When Ca1 Co1 Te4 Zn2 (space group #2) is calculated with r2SCAN, the formation energy is -0.70 eV/atom.
We ran r2SCAN on Gd3 La13 O23 (space group #156) (remark: the magnetic order is undecided) and found that its net magnetic moment is 0.18 μB/atom.